DFT results

When a neutral N vacancy (site 7 of 8) in In3GaAl4N8 (P3m1) (48-atom cell, from the pure elements) is calculated with r2SCAN meta-GGA, the formation energy E_f is 1.92 eV. When a neutral Bi vacancy (site 2 of 5) in Bi5SbSe2Te7 (P1) (30-atom cell, from the pure elements) is calculated with r2SCAN+D3(BJ), the formation energy E_f is 2.42 eV. When a neutral lithium vacancy (VLi) in GeLiLuNi (F-43m) (32-atom supercell, referenced to the pure elements) is calculated with r2SCAN meta-GGA (remark: doubtful), the formation energy E_f is 0.00 eV. When a neutral Sb-on-Ga antisite (site 2 of 3) in Ga5Al2Sb7 (P1) (28-atom cell, from the pure elements) is calculated with DFT-LDA (remark: doubtful: it includes the strain energy of another functional's geometry), the formation energy E_f is 1.59 eV. We ran BEEF-vdW on a neutral fluorine vacancy (VF) (site 1 of 6) in a sheet of Bi2F12Zn (30-atom supercell, referenced to the pure elements) (remark: doubtful: it includes the strain energy of another functional's geometry) and found that its formation energy E_f is 1.60 eV. When a neutral carbon antisite on the nitrogen site (CN) (site 2 of 5) in C2N5Nb6W (P1) (28-atom supercell, referenced to the pure elements) is calculated with r2SCAN meta-GGA, the formation energy E_f is 1.83 eV. When a neutral Pt interstitial in Sr2Pt3Sn (R-3m) (24-atom cell, from the pure elements) is calculated with HSE06 hybrid DFT (remark: doubtful: it includes the strain energy of another functional's geometry), the formation energy E_f is 3.02 eV. When a neutral lanthanum vacancy (VLa) (next to 12 Cu and 4 La) in Cu8La3Zn (P3m1) (36-atom supercell, referenced to the pure elements) is calculated with r2SCAN+SOC (remark: doubtful: it includes the strain energy of another functional's geometry), the formation energy E_f is 0.55 eV. We ran r2SCAN+SOC on a neutral Al-on-Hf antisite in HfNi4Al3 (P4/mmm) (32-atom cell, from the pure elements) and found that its formation energy E_f is -0.10 eV. We ran r2SCAN meta-GGA on a neutral silicon vacancy (VSi) in Ge5Si2 (Imma) (supercell of 28 atoms, under silicon-rich conditions) (remark: doubtful: a label or description may not fit the structure that was computed) and found that its formation energy E_f is 2.70 eV. When a neutral Al vacancy (next to 3 Al, 12 Co and 1 Nb) in NbMoCo8Al2 (P3m1) (36-atom cell, from the pure elements) is calculated with r2SCAN meta-GGA, the formation energy E_f is 2.69 eV. When a neutral chlorine vacancy (VCl) (site 1 of 2) in Cl6KNaSn2 (R3) (30-atom supercell, referenced to the pure elements) is calculated with r2SCAN+D3(BJ)-ATM, the formation energy E_f is 3.32 eV. We ran r2SCAN meta-GGA on a neutral francium vacancy (VFr) in AsFrH (C2/m) (36-atom supercell, referenced to the pure elements) and found that its formation energy E_f is 1.64 eV. We ran DFT (PBEsol) on a neutral bismuth interstitial (Bi(i)) in Bi5Sr8Zn (I-4) (28-atom supercell, referenced to the pure elements) (remark: doubtful: a label or description may not fit the structure that was computed) and found that its formation energy E_f is -1.91 eV. When a neutral oxygen vacancy (VO) in CoO6PbRu (P312) (27-atom supercell, referenced to the pure elements) is calculated with HSE06 hybrid DFT (remark: doubtful: it includes the strain energy of another functional's geometry), the formation energy E_f is 0.59 eV. When a neutral gallium antisite on the arsenic site (GaAs) (site 3 of 3) in AlAs7Ga6 (R3) (42-atom supercell, referenced to the pure elements) is calculated with DFT-LDA (remark: doubtful: it includes the strain energy of another functional's geometry), the formation energy E_f is 2.11 eV. We ran DFT-LDA on neutral oxygen at an interstitial site (O(i)) in InSTi2 (R3m) (28-atom supercell, referenced to the pure elements) (remark: doubtful: it includes the strain energy of another functional's geometry) and found that its formation energy E_f is -3.68 eV. When a neutral molybdenum vacancy (VMo) (site 2 of 2) in MoN2Zr (R-3) (48-atom supercell, referenced to the pure elements) is calculated with HSE06 hybrid DFT (remark: doubtful: it includes the strain energy of another functional's geometry), the formation energy E_f is 1.33 eV. We ran r2SCAN meta-GGA on a neutral gallium interstitial (Ga(i)) in CuGaMg3Y3Zn (P3) (27-atom supercell, referenced to the pure elements) and found that its formation energy E_f is 0.33 eV. We ran r2SCAN meta-GGA on a neutral thallium vacancy (VTl) (site 1 of 2) in Mg2Tl (P31m) (supercell of 54 atoms, under magnesium-rich conditions) and found that its formation energy E_f is 0.60 eV. We ran rev-vdW-DF2 on a neutral Sb vacancy (next to 2 Sc and 4 Y) in Y5Sc3Sb8 (R-3m) (32-atom cell, from the pure elements) (remark: doubtful: it includes the strain energy of another functional's geometry) and found that its formation energy E_f is 3.23 eV. When a neutral In vacancy (site 1 of 4) in In4Al3Sb7 (Cm) (42-atom cell, from the pure elements) is calculated with r2SCAN+rVV10 (remark: doubtful: it includes the strain energy of another functional's geometry), the formation energy E_f is 2.63 eV. We ran PET-OMAD-S (machine-learned potential) on a neutral Sc vacancy (15-fold site) in Sc5As3 (P63/mcm) (48-atom cell, Sc-rich) and found that its formation energy E_f is 2.12 eV. When a neutral niobium vacancy (VNb) (site 4 of 5) in MoNb14Ta (P4/mmm) (32-atom supercell, referenced to the pure elements) is calculated with r2SCAN+SOC (remark: doubtful: it includes the strain energy of another functional's geometry), the formation energy E_f is 2.55 eV.